Calculated properties

Calculations on Y2Sc2AlN5 in R3m with PET-OMat-S (machine-learned potential) yield an E$_f$ of -1.63 eV per atom.

Calculations on monoclinic Zn$_2$HfO$_4$ in C2/m with HSE (remark: without LO-TO splitting) yield a top zone-centre optical mode of 740 cm⁻¹.